First-principles data

TASK gives the (110) face of BCs3P2 (C2/c) (19.8 Å film) an ionization energy of 2.17 eV.
DFT (LDA) predicts that a sheet of TiCl2 (Fmm2) (4 layers) has an ionization energy of 4.41 eV.
vdW-DF3-opt2 predicts that the (11-20) face of Cl6CoLiRb2 (P-3m1) (13.7 Å film) has an ionization energy of 5.96 eV.
hybrid DFT (HSE06) gives a neutral chlorine antisite on the bromine site (ClBr) in a sheet of BrClZr (36-atom cell) (remark: doubtful) an ionization energy of 4.34 eV.